copper oxysulfate in Fddd, #70 | a study of an altermagnet's splitting in HSE06 (with r2SCAN's k-mesh correction) (remark: from a coarse k-mesh) | mean altermagnetic splitting in HSE06 0.072 eV